Calculated properties

crystal	space group	case	theory	remark	result
rhombohedral GaInSc2O6	#146	-	PBE	-	a 5.330 Å; unit-cell parameter c 14.38 Å; D_calc 5.216 g/cm3; mean NN distance 2.038 Å; shortest In nearest-neighbour distance 2.151 Å; longest In bond length in the first coordination shell 2.295 Å
InGaZnO4	R3m	-2% uniaxial strain along [11-20]	PBE+D3(BJ)	-	harmonic mean of the directional hole effective masses 1.086 m_0
monoclinic MoWCa2O8	#5	-1% biaxial strain in the (010) plane	PBE	doubtful	harmonic mean of the directional hole effective masses 3.711 m_0
Fe2Ge2O7	C2/m	-	r²SCAN	-	largest on-site spin moment 4.130 μB